* substrate-free brookite-type TiO2 film ((001) orientation, 6 cation layers), Miller indices based on a 9.2 × 5.4 × 5.1 Å unit cell, replacement of 3 O with 2 N, 1 such per 50 Å² cell on each surface: r²SCAN on r²SCAN+rVV10 geometries (remark: not checked against measurements) γ_surf (mean of both faces, relative to the crystal and free NH3 and H2O at 0 K) 2.57 J/m², substitution energy relative to the bare film per 3 O replaced with 2 N, with NH3 as reactant and H2O as product (negative if favourable) 4.438 eV, magnitude of the vacuum-level step across the film 0.00 eV
* free-standing (-101) slab of monoclinic (P21/c) HfO2 with 8 cation layers, double-sided H2O adsorption, 3 per side per 35 Å² cell: one-shot HSE06 on r²SCAN+rVV10 orbitals and geometries (remark: the same calculation in r2SCAN+rVV10 missed its lab check) γ_surf (mean of both faces, relative to the crystal and free H2O at 0 K) -0.21 J/m²